| formula | symmetry | system | method | result |
|---|---|---|---|---|
| La2STeH2 | P-3m1, No. 164 | - | GW (G0W0 from r2SCAN) | theoretical smallest direct gap 3.092 eV |
| Y2MnZrS6 | R3, No. 146 | biaxially strained by +1.6% in the (10-10) plane | DFT-r2SCAN | volume 23.3 Å³/atom |
| Pb2Mg2SSe3 | P4mm, No. 99 | biaxially strained by +1.5% in the (110) plane | SG4 | theoretical smallest direct gap 0.911 eV |
| Mo4SSe3Te4 | Cm | - | r2SCAN+rVV10 | volume 23.0 Å³/atom |